| compound | system | method | remark | result |
|---|---|---|---|---|
| surface reaction hfac(ads) + N2H4(ads) → Hhfac(ads) + NH2NH(ads) on Ir(111) | Hhfac: hexafluoroacetylacetone (enol), hfac: hexafluoroacetylacetonate | rev-vdW-DF2 | - | breaking N-H bond distance at the TS 1.50 Å; O-H separation at the saddle point for the nascent bond 1.13 Å; magnitude of the imaginary vibrational wavenumber at the saddle point, slab kept rigid 635 cm-1; net atomic Bader charges summed over the adsorbate in the transition state -0.88 e; zero-point energy contribution to the forward activation barrier -0.10 eV |
| the reaction NH3* + Cl* → NH2* + HCl* on Co/Si-terminated CoSi2(110) | - | rev-vdW-DF2 | - | breaking N-H bond distance at the TS 2.05 Å; H-Cl separation at the saddle point for the nascent bond 1.32 Å; magnitude of the imaginary vibrational wavenumber at the saddle point, slab kept rigid 86 cm-1; net atomic Bader charges summed over the adsorbate in the transition state -0.68 e; zero-point energy contribution to the forward activation barrier -0.15 eV |
| reaction Ti(CH3CH(CH3)O)4(NH)* → Ti(CH3CH(CH3)OH)(CH3CH(CH3)O)3N* on N/Ti-terminated TiN(100) | - | rev-vdW-DF2 | - | breaking N-H bond distance at the TS 1.46 Å; O-H separation at the saddle point for the nascent bond 1.14 Å; magnitude of the imaginary vibrational wavenumber at the saddle point, slab kept rigid 626 cm-1; net atomic Bader charges summed over the adsorbate in the transition state -1.24 e; zero-point energy contribution to the forward activation barrier -0.06 eV |
| NH* → H* + N* on Hf/N-terminated HfN(100) | - | rev-vdW-DF2 | the program warned about an electronic state | breaking N-H bond distance at the TS 1.70 Å; magnitude of the imaginary vibrational wavenumber at the saddle point, slab kept rigid 1181 cm-1; net atomic Bader charges summed over the adsorbate in the transition state -1.47 e; zero-point energy contribution to the forward activation barrier -0.14 eV |
| the reaction Me-amd* + NH3* → HMe-amd* + NH2* on Ru(10-15) | HMe-amd: N,N'-dimethylacetamidine, Me-amd: N,N'-dimethylacetamidinate | rev-vdW-DF2 | - | breaking N-H bond distance at the TS 1.36 Å; N-H separation at the saddle point for the nascent bond 1.25 Å; magnitude of the imaginary vibrational wavenumber at the saddle point, slab kept rigid 1127 cm-1; net atomic Bader charges summed over the adsorbate in the transition state -0.48 e; zero-point energy contribution to the forward activation barrier -0.15 eV |
| splitting of surface-bound MoO2(NH3) into surface-bound MoO2(NH2) and one hydrogen adatom on the (001) face of beta-Mo2N terminated by molybdenum and nitrogen | - | rev-vdW-DF2 | - | breaking N-H bond distance at the TS 1.36 Å; magnitude of the imaginary vibrational wavenumber at the saddle point, slab kept rigid 1148 cm-1; net atomic Bader charges summed over the adsorbate in the transition state -0.94 e; zero-point energy contribution to the forward activation barrier -0.17 eV |
| dissociation of adsorbed NHN into adsorbed N2 and H on Cu(111) | - | rev-vdW-DF2 | the saddle is mainly another motion than the bond's breaking | breaking N-H bond distance at the TS 1.06 Å; magnitude of the imaginary vibrational wavenumber at the saddle point, slab kept rigid 145 cm-1; net atomic Bader charges summed over the adsorbate in the transition state -0.21 e; zero-point energy contribution to the forward activation barrier -0.06 eV |
| surface decomposition of CNH* to CN* + H* on the Al termination of Al3Ta(110) | - | rev-vdW-DF2 | - | breaking N-H bond distance at the TS 1.55 Å; magnitude of the imaginary vibrational wavenumber at the saddle point, slab kept rigid 1066 cm-1; net atomic Bader charges summed over the adsorbate in the transition state -2.42 e; zero-point energy contribution to the forward activation barrier -0.18 eV |